Simulation summary

| compound | symmetry | system | theory | result | measured |
|---|---|---|---|---|---|
| trigonal Ni3Cu5In4 (10-10) | P-3m1 | slab thickness = 11.1 Å | r2SCAN+rVV10 | surface energy 1.59 J m⁻² | - |
| tetragonal MgPt5Zn4 (110) | P4/mmm | slab thickness = 8.1 Å | hybrid DFT (HSE06) | calculated bandgap energy 0.00 eV | - |
| tetragonal CdF2 (110) | P42/mnm | slab thickness = 10.8 Å | r2SCAN+SOC | calculated bandgap energy 3.10 eV | bulk CdF2 (Fm-3m): band gap 8.0 eV (approximate) |
| hexagonal Pt3In (0001) | P63/mmc | slab thickness = 11.5 Å | PET-OMAD-S (machine-learned potential) | surface energy 1.34 J m⁻² | - |